Calculated properties

* Al4TiO8 (space group C2/m): r2SCAN a 11.72 Å, b-axis lattice constant 2.935 Å, unit cell dimension c 9.248 Å
* AuKRbP (space group Amm2), C atom occupying a P lattice site (C_P) (4-fold site), 1 of 8 replaced: HSE06 computed maximum bandgap in the neighbourhood of the Fermi energy 0.937 eV, computed gap between the highest occupied and lowest unoccupied levels 0.937 eV, net spin magnetisation per cell 1 μB, largest on-site spin moment 0.371 μB
* Sn3Cu10 (space group P63/m), Au atom occupying a Cu lattice site (Au_Cu) (site 2 of 4), 1 of 20 replaced: LDA density of states N(E) averaged over approximately EF ± 0.4 eV 0.233 states/eV per atom
* Ga2S2Se (space group I41md), Al atom occupying a Ga lattice site (Al_Ga), 1 of 12 replaced: HISS computed maximum bandgap in the neighbourhood of the Fermi energy 4.002 eV, computed gap between the highest occupied and lowest unoccupied levels 4.002 eV